DFT results

Task: estimate the ωB97X-D3(BJ) result for gaseous AgH⁺ (doublet, cation of: silver monohydride).
Answer: distance between Ag and H 1.696 Å